Computed values

formula & system & functional & remark & change in ionization potential relative to the bare film (from the bulk VBM, averaged over both surfaces) [eV] \\
\hline
t-ZrO2 (110) slab in vacuum (P42/nmc, 6 cation layers) & indexed on a 3.6 × 3.6 × 5.2 Å cell, with 2 HF taken up on each face per 26 Å² cell & one-shot HSE06 on r²SCAN+rVV10 orbitals and geometries & not checked against measurements; sensitive to the arrangement of H & -0.52 \\
freestanding Hf0.5Zr0.5O2 membrane with (-111) faces and 5 cation layers, derived from the monoclinic P21/c polymorph & Hf and Zr in alternate planes, with 2 × (O replaced by NH) on each face per 44 Å² cell & one-shot HSE06 on r²SCAN+rVV10 orbitals and geometries & not checked against measurements; sensitive to the arrangement of H & -1.12 \\